Calculated properties

r2SCAN+rVV10 predicts that a surface Ti atom (bonded to 8 Si, and to Cl of the adsorbate; level with the adsorbate-free surface's top heavy atom) beside intact adsorbed SiMe3Cl on bare, unpassivated (001) surface of the C54 polymorph of TiSi2 (θ = 0.64 nm⁻²) (remark: the thin slab distorts; the surface is metastable, as it has a lower form; at best metastable, as a reacted form is lower) has a length of the shortest titanium–silicon bond of 2.56 Å, a maximum Ti–Si bond length of 2.86 Å and a d(Ti–Cl_ads) of 2.66 Å.